cubic perovskite F3NiTl (space group Pm-3m) | MACE-MPA-0 (machine-learned potential) | volume 14.2 Å^3/atom
InSe, sheet, +1.6% uniaxial strain along a shortest lattice vector | DFT (PBEsol) | total energy per atom referenced to zero strain 1.213 meV per atom | in-plane uniaxial stress (+ tensile, − compressive) 0.763 N/m
Ag14CoRh (space group Cmmm) | DFT (PBEsol) | crystal density 10.78 g/cm3 | mean distance to the closest neighbouring atom 2.796 Å | lattice constant a 5.724 Å | cell parameter along the b axis 15.73 Å | lattice parameter c 5.722 Å | mean bond length between the Rh site and its 12 nearest neighbours 2.815 Å
Ba3O4Pb (space group Amm2) | SCAN | strong-absorption onset (α = 10 μm⁻¹) 3.053 eV | reflectance R at λ = 589 nm 17.07 % | refractive index at 589 nm 2.408 | imaginary part of the refractive index at 589 nm 0.000 | refractive index at 193 nm 1.689 | imaginary part of the refractive index at 193 nm 0.834